When the gas-phase dissociation Mo(NtBu)(NMe2)2 → Mo(NtBu)(NMe2) + NMe2 is calculated with r²SCAN-D4//ωB97X-D3(BJ) (remark: not checked against measurements; a ground state's spin is unsure), the bond dissociation energy at 0 K is 2.85 eV.
When the surface reaction MoBr₄_ads → MoBr₃_ads + Br_ads on Mo(110) with 5.3 × 10¹⁴ cm⁻² of preadsorbed Br (1.12 nm² cell) is calculated with harmonic transition-state theory on rev-vdW-DF2 (remark: this method missed its lab check on clean surfaces' barriers; the barrier may be too high, as the path starts above the reactants' lowest state; no saddle, and the path may rise further), the log₁₀ of the reaction probability per gas-surface collision at 300 °C, without blocking by the layer is 0.0.
We ran DFT (r2SCAN) on an In atom (bonded to 7 O; to 6 O without the defect; 3.44 Å from the defect) at interstitial H (charge -1; as H on metal; nearest metals Ga at 1.6 Å, Ga at 2.1 Å, Ga at 3.1 Å, In at 3.2 Å and In at 3.2 Å) in amorphous In-Ga-Zn oxide (In:Ga:Zn = 3:1:1) (remark: such values missed their lab check, which had only other elements; a learned potential made the glass; usually not the lowest form at this charge) and found that its nuclear quadrupole interaction constant C_Q(¹¹⁵In) is 217 MHz and its quadrupole asymmetry parameter η is 0.57.
When the reaction O-H* + MoOF4 → O-MoOF3* + HF at a full inhibitor layer of acetic acid (bound by AcOH + OH* → C2H3O2* + H2O; 3.4 per nm²) on a-SiO₂ with a surface OH coverage of 4.1 per nm² (1.45 nm² cell, gas at 10 Pa) is calculated with transition-state theory on optB88-vdW//r²SCAN+rVV10 (remark: not checked against measurements; one patch of a glass that a learned potential made; the slab has a lower form; with estimated vibrations), the lg(k/s⁻¹) for the reaction starting from the adsorbed state, 400 °C is -0.7.